{"formula": "AlGaP2", "sg": "P-4m2", "case": "N substituting for P, 1 in 16", "xc": "DFT (PBEsol)", "lattice parameter a [Å]": 3.811, "lattice parameter c [Å]": 5.382, "avg. dopant–NN distance (4 neighbors) [Å]": 2.009, "ΔV/V (per-atom volumes) [%]": -3.713}
{"formula": "Co2 In1 Sb1", "sg": "C2/m, no. 12", "xc": "DFT (PBEsol)", "lattice parameter a [Å]": 12.20, "unit cell dimension b [Å]": 4.142, "lattice parameter c [Å]": 5.104, "density [g/cm3]": 9.227, "⟨dNN⟩ [Å]": 2.526, "interaxial angle β in the conventional cell [degrees]": 98.29}